r2SCAN+rVV10 run on BaSrPtGe (R3m) finished: E_exf per unit area = 33.8 meV/Å^2, exfoliation energy per atom = 143 meV atom⁻¹, vacuum potential jump across the isolated layer = 0.03 eV, monolayer thickness excluding van der Waals radii = 3.88 angstrom, lattice strain on going from bulk to free-standing monolayer = 1.4 %
r2SCAN+rVV10 run on monoclinic niobium triselenide (NbSe3) (P21/m) finished: E_exf per unit area = 23.8 meV/Å^2, exfoliation energy per atom = 55 meV atom⁻¹, N(EF) of the monolayer = 0.16 per eV per atom, monolayer WF = 4.76 eV, monolayer thickness excluding van der Waals radii = 7.93 angstrom
r2SCAN+rVV10 run on monoclinic BrGdI2 (C2/m) finished: E_exf per unit area = 9.7 meV/Å^2, exfoliation energy per atom = 58 meV atom⁻¹, exfoliation energy relative to a lower-energy bulk stacking = 10.3 meV/Å^2, monolayer ionization energy = 6.99 eV
r2SCAN+rVV10 run on trigonal Ba2I2Te (P-3m1) finished: E_exf per unit area = 9.9 meV/Å^2, exfoliation energy per atom = 44 meV atom⁻¹, monolayer ionization energy = 6.56 eV
r2SCAN+rVV10 run on monoclinic palladium rhodium telluride (PdRhTe4) (P2/m) finished: E_exf per unit area = 42.7 meV/Å^2, exfoliation energy per atom = 198 meV atom⁻¹, N(EF) of the monolayer = 0.34 per eV per atom, monolayer WF = 5.11 eV, monolayer thickness excluding van der Waals radii = 2.99 angstrom
r2SCAN+rVV10 run on La4As3 (R-3m) finished: E_exf per unit area = 74.4 meV/Å^2, exfoliation energy per atom = 173 meV atom⁻¹, exfoliation energy relative to a lower-energy bulk stacking = 76.7 meV/Å^2, N(EF) of the monolayer = 1.10 per eV per atom, monolayer WF = 3.52 eV
r2SCAN+rVV10 run on SiP (C2/m) finished: E_exf per unit area = 16.2 meV/Å^2, exfoliation energy per atom = 49 meV atom⁻¹, monolayer ionization energy = 6.06 eV, electron affinity of an isolated layer = 3.92 eV
r2SCAN+rVV10 run on NiTe2Se2 (C2/m) finished: E_exf per unit area = 23.7 meV/Å^2, exfoliation energy per atom = 94 meV atom⁻¹, N(EF) of the monolayer = 0.48 per eV per atom, monolayer WF = 5.09 eV, net magnetic moment of the monolayer = 0.25 μB per formula unit